Simulation summary

crystal & space group & method & remark & excess enthalpy over a mechanical mixture of P-3m1 VS2 and P-3m1 CrS2 [meV atom⁻¹] \\
\hline
trigonal VCr2S6 & P-31m & r2SCAN+rVV10 & doubtful: the cell and its end members may not have kept one structure & -2.372 \\
trigonal V2CrS6 & P-31m & HSE06 hybrid DFT & doubtful: it includes the strain energy of another functional's geometry & 8.770 \\